First-principles data

We ran RPBE//r2SCAN+rVV10 on the reaction O-Zr(NMe2)3* → O-ZrH(NMe2)2* + MeN=CH2 (β-hydride elimination; following O-H* + Zr(NMe2)4 → O-Zr(NMe2)3* + HNMe2; the grafted Zr is bonded to one O and one OH of the surface) on hydroxylated α-cristobalite SiO₂(101) with 4.9 single silanols per nm² (1.63 nm² cell) (remark: not checked against measurements) and found that its E_rxn to fully separated products is 1.63 eV, its reaction energy including product desorption, at the best site found is 1.42 eV, its reaction energy with products still adsorbed is 1.39 eV and its E_des of the gaseous product is 0.23 eV.
When the reaction SiClI* → SiI* + Cl* on Si-terminated TaSi2(10-12) is calculated with RPBE//rev-vdW-DF2 (remark: not checked against measurements), the reaction energy relative to isolated adsorbed species, without coadsorbate interactions is -0.68 eV.
We ran optB88-vdW//rev-vdW-DF2 on the reaction CHC(CF3)O* + O* → CC(CF3)O* + OH* on Ir(111) (remark: not checked against measurements) and found that its reaction energy relative to isolated adsorbed species, without coadsorbate interactions is 0.44 eV.
We ran RPBE//rev-vdW-DF2 on the dissociation step Al(CH₃)(a) → Al(a) + CH₃(a) on tungsten (110) (remark: this method puts whole depositions too far uphill) and found that its reaction energy relative to isolated adsorbed species, without coadsorbate interactions is 0.35 eV.
We ran RPBE//rev-vdW-DF2 on the dissociation of adsorbed AlH(CH₃)₂ into adsorbed Al(CH₃)₂ and H on the Al/Co-terminated CoAl(110) surface (remark: this method puts whole depositions too far uphill) and found that its reaction energy relative to isolated adsorbed species, without coadsorbate interactions is -0.04 eV.
We ran optB88-vdW//rev-vdW-DF2 on AlI* → Al* + I* on Al-terminated Al₃Ti(110) (remark: this method puts whole depositions too far uphill) and found that its reaction energy relative to isolated adsorbed species, without coadsorbate interactions is 0.15 eV.
We ran r2SCAN+rVV10//rev-vdW-DF2 on the bond scission of adsorbed CF₂ that gives CF* and F* on copper (111) (remark: not checked against measurements) and found that its reaction energy relative to isolated adsorbed species, without coadsorbate interactions is -0.57 eV.
When the reaction Si2H6* + Br* → SiH3SiH2* + HBr* on Si-terminated C54-TiSi2(111) is calculated with r2SCAN+rVV10//rev-vdW-DF2 (remark: not checked against measurements), the reaction energy relative to isolated adsorbed species, without coadsorbate interactions is 0.91 eV.
When the reaction Ru(PhEt)* → Ru(cyclo[C(CHCH3)CHCHCHCHCH])* + H* on Ru(10-11) (PhEt: ethylbenzene) is calculated with rev-vdW-DF2 (remark: this method puts whole depositions too far uphill), the reaction energy relative to isolated adsorbed species, without coadsorbate interactions is -0.84 eV.
When the surface step CH₃OH* + F* → CH₃O* + HF* on an Mo(110) slab carrying 7.1 preadsorbed F atoms per nm² (1.12 nm² cell) is calculated with optB88-vdW//rev-vdW-DF2 (remark: not checked against measurements; the layer rearranges into a higher form than its reference, and a lower one may exist; an adsorbed state may be short-lived), the reaction energy relative to isolated adsorbed species, without coadsorbate interactions is 0.07 eV.
When the bond scission of adsorbed CH₃CHC(O)CHCHCHCH that gives CH₂CHC(O)CHCHCHCH* and H* on nickel (111) is calculated with rev-vdW-DF2 (remark: not checked against measurements; close to its periodic image, so may depend on the cell's size), the reaction energy relative to isolated adsorbed species, without coadsorbate interactions is -0.26 eV.
We ran r2SCAN+rVV10 on the reaction CH3* + H* → CH4(g) (recombinative desorption) at neighbouring atoms of two dimers in one row (Ge-CH3 and Ge-H) on otherwise unpassivated Si(001)-(2×1) (2.36 nm² cell) (remark: not checked against measurements; the reference surface relaxed to a lower form) and found that its E_rxn to fully separated products is 0.88 eV, its reaction energy with products still adsorbed is 0.70 eV and its E_des of the gaseous product is 0.17 eV.
When the reaction H* + H* → H2(g) (recombinative desorption) at two neighbouring top atoms (C-H and C-H) on H-covered 4H-SiC(000-1) (0.98 nm² cell) is calculated with r2SCAN+rVV10 (remark: not checked against measurements), the E_rxn to fully separated products is 4.14 eV.
We ran RPBE//rev-vdW-DF2 on the reaction TaNI2* + H* → TaNI* + HI* on N-terminated ε-TaN(10-11) (remark: this method puts whole depositions too far uphill) and found that its reaction energy relative to isolated adsorbed species, without coadsorbate interactions is 2.30 eV.
When the reaction HfCl4 → HfCl4* (between the inhibitors) at a full inhibitor layer of trimethoxy(propyl)silane (bound by Si(nPr)(OMe)3 + H* → SiC5H13O2* + CH4O; 2.0 per nm²) on a-TiO₂ (4.1 OH/nm²) (1.46 nm² cell) is calculated with r2SCAN+rVV10 (remark: not checked against measurements; one patch of a glass that a learned potential made), the adsorbed-product state energy with respect to the isolated reactants is -1.96 eV.
When the reaction Ta-O + H2O → Ta-OH + H-O of one molecule with one Ta-O bond in amorphous Ta2O5 (at one 2.05 Å bond picked as typical, with the attacked Ta bonded to 6 O, and the leaving O to 3 Ta at angles of 108° and 124° to the bond) is calculated with rev-vdW-DF2 on r2SCAN+rVV10 geometries (remark: the same calculation in r2SCAN+rVV10 missed its lab check on reaction energies; a learned potential made the glass; other bonds change too; the search is unsure in glasses with a metal; the attacked bond doesn't fully break), the energy of reaction from the separated gas molecule and glass, negative when energetically favored is 0.00 eV.
When dissociation of adsorbed cyclo[CCH(O)CH₂CH₂CCHCH₂CH₂] into cyclo[CCH(O)CH₂CH₂CCHCH₂CH]* and H* on Rh(211) is calculated with RPBE//rev-vdW-DF2 (remark: not checked against measurements), the reaction energy relative to isolated adsorbed species, without coadsorbate interactions is -0.47 eV.
When the reaction N-H* + HfCp(NMe2)3 → N-Hf(C5H5)(NMe2)2* + HNMe2 (HfCp(NMe2)3 = (cyclopentadienyl)tris(dimethylamido)hafnium) at a full inhibitor layer of CF3COOH (bound by CF3COOH + NH2* → C2O2F3* + NH3; 3.4 per nm²) on amorphous Si₃N₄ film surface with NH₂ and NH site densities of 4.3 and 4.3 nm⁻², respectively (1.16 nm² cell) is calculated with HSE06-D3(BJ)//r2SCAN+rVV10 (remark: not checked against measurements; its edge-sharing tetrahedra may be unusually reactive; one patch of a glass that a learned potential made; the slab has a lower form), the E(separated products) − E(separated reactants) is 0.84 eV.
When the ligand transfer F* + Si(CH3)4 → CH3* + SiF(CH3)3, which hands CH3 to a top La atom (originally bonded to 9 F) on LaF3(0001) (1.33 nm² cell) is calculated with r2SCAN+rVV10 (remark: not checked against measurements; other bonds change too), the energy of reaction between the separated reactants and the separated products is 1.35 eV and the energy of the adsorbed products relative to the separated reactants, before desorption is 1.31 eV.
We ran rev-vdW-DF2 on BBB_ads → B2_ads + B_ads on silicon-terminated tetragonal WSi₂(112) (remark: not checked against measurements; an adsorbed atom has sunk below the surface) and found that its reaction energy relative to isolated adsorbed species, without coadsorbate interactions is 0.29 eV.
We ran optB88-vdW//rev-vdW-DF2 on Al(N(CH₃)₂)* → Al* + N(CH₃)₂* on Al/Ni-terminated NiAl(110) (remark: this method puts whole depositions too far uphill) and found that its reaction energy relative to isolated adsorbed species, without coadsorbate interactions is 0.96 eV.
When the reaction Si-F + HBr → Si-Br + HF of one molecule with one Si-F bond in fluorosilicate glass (SiOF) with 7% F (modelled as Si36F8O68) (at one 1.57 Å bond picked as typical, with the attacked Si bonded to 1 F and 3 O, and the leaving F to 1 Si) is calculated with rev-vdW-DF2 on r2SCAN+rVV10 geometries (remark: the same calculation in r2SCAN+rVV10 missed its lab check on reaction energies; the glass is a bond-switching model), the reaction energy (relative to the gas-phase molecule and pristine glass, by-product in the gas phase, negative if exothermic) is 0.70 eV.
We ran r2SCAN on r2SCAN+rVV10 geometries on the reaction Si-CH3 + HBr → Si-Br + CH4 of one molecule with one Si-CH3 bond in Si₃₆N₂₂C₂₈H₅₄ model of a-SiCN:H at 39 at% H (at one 1.88 Å bond picked for a low transition state, with the attacked Si bonded to 1 N and 3 C, and the leaving C to 3 H and 1 Si at angles of 106°, 112° and 116° to the bond) (remark: the same calculation in r2SCAN+rVV10 missed its lab check on reaction energies; the glass is a bond-switching model) and found that its reaction energy (relative to the gas-phase molecule and pristine glass, by-product in the gas phase, negative if exothermic) is -1.09 eV.
We ran optB88-vdW//rev-vdW-DF2 on the reaction Ni(iPr-dad)* → Ni(CH3CH(CH3)NCHCNCH(CH3)CH3)* + H* on Si-terminated NiSi2(111) (iPr-dad: 1,4-diisopropyl-1,4-diazabutadiene) (remark: this method puts whole depositions too far uphill) and found that its reaction energy relative to isolated adsorbed species, without coadsorbate interactions is 0.38 eV.